Calculated properties

| formula | symmetry | system | theory | remark | net moment [μB/atom] |
|---|---|---|---|---|---|
| TiTaFeCo | F-43m | (110) surface, 4.2 Å film | DFT-r2SCAN | doubtful | 0.12 |
| tantalum chromium germanide (TaCrGe) | - | thin (101̄0)-oriented layer, about 12 Å thick (on the ordered crystal's own axes) | DFT-r2SCAN | - | 0.31 |
| orthorhombic intermetallic Fe₂Pt₃(100) slab | Fdd2 | 9.2 Å film | HSEsol | - | 1.61 |
| Heusler ErAu₂In | - | - | DFT-r2SCAN | - | 0.74 |
| monoclinic chromium rhodium telluride (CrRh₂Te₄) | C2/m | - | DFT-HSE06 | - | 0.58 |
| tetragonal intermetallic YCo₂Ga₂(100) slab | I4/mmm | 4.0 Å film | DFT-HSE06 | doubtful | 0.53 |
| tetragonal potassium manganese telluride (KMnTe₂) | I4̄m2 | (100)-oriented surface, 8.5 Å film | vdW-DF-C09 | - | 0.99 |
| rhombohedral manganese platinum fluoride (MnPtF₆) | R3̄ | (101̄0)-oriented surface, 7.6 Å film | DFT-r2SCAN | not the ground state | 0.53 |
| cubic nickel silver carbide (Ni₃AgC) | Pm3̄m | - | optPBE-vdW | - | 0.13 |
| monoclinic Ag₂Cr₂SiS₆(010) slab | C2/m | 5.1 Å film | HSE12 | not the ground state | 0.55 |
| intermetallic Fe₄Ir | - | thin (110)-oriented layer, about 9 Å thick ({310} on the underlying cubic axes) | DFT-HSE06 | - | 2.63 |
| tetragonal Ca₂CuFeO₃S | P4/nmm | - | DFT-HSE06 | - | 0.62 |
| intermetallic RhPt₂Ni₂Al₅ | - | thin (110)-oriented layer, about 8 Å thick (on the ordered crystal's own axes), with Co for the outermost Pt | DFT-PBEsol | - | 0.07 |
| FeIrGa | P-62m | (10-10) surface, 16.4 Å film | DFT (LDA) | - | 0.98 |
| Co2PtPd | P4/mmm | (110) surface, 9.3 Å film | DFT-HSE06 | doubtful: the cells may be in different spin or electronic states, so their differences needn't come from the stated change | 1.34 |
| V2MnBr6 | C2/m | - | optB86b-vdW | not the ground state | 1.22 |